{"compound": "Ta5Al", "space_group": "C2/m", "system": "at 9 GPa", "method": "PBEsol", "DOS near EF (about ±0.2 eV) [states/eV per atom]": 0.779}
{"compound": "UAuC2", "space_group": "P4/nmm, #129", "method": "r2SCAN", "DOS near EF (about ±0.2 eV) [states/eV per atom]": 0.953, "DOS spin polarization near EF [%]": 63.59, "maximum site-projected spin moment [μB]": 1.768}
{"compound": "CaIn2Sb", "space_group": "P4/mmm, #123", "system": "at a pressure of 1.5 GPa", "method": "PBEsol", "DOS near EF (about ±0.2 eV) [states/eV per atom]": 0.443, "Fermi velocity averaged over the Fermi surface [10⁵ m/s]": 7.559}
{"compound": "palladium disulfide", "space_group": "Pnnm, #58", "system": "(100) in-plane biaxial strain of +3.6%", "method": "PBEsol", "DOS near EF (about ±0.2 eV) [states/eV per atom]": 0.574, "E_strained − E_unstrained [meV atom⁻¹]": 17.55, "average in-plane stress (tensile positive) [GPa]": 4.417}
{"compound": "CaPt2AlSn", "space_group": "P4/nmm, #129", "system": "uniaxial ε_[110] = +2%, ε⊥ = 0", "method": "PBEsol", "DOS near EF (about ±0.2 eV) [states/eV per atom]": 0.558, "E_strained − E_unstrained [meV atom⁻¹]": 2.406, "uniaxial normal stress (compression negative) [GPa]": 1.964}
{"compound": "InB4N2P3", "space_group": "R3m, #160", "method": "GFN1-xTB (tight binding)", "DOS near EF (about ±0.2 eV) [states/eV per atom]": 0.113}
{"compound": "Ta3Cu2", "space_group": "I4/mmm, #139", "method": "HSE06", "DOS near EF (about ±0.2 eV) [states/eV per atom]": 0.432}
{"compound": "YCo2B2", "space_group": "I4/mmm, #139", "method": "HSE12s", "DOS near EF (about ±0.2 eV) [states/eV per atom]": 0.247}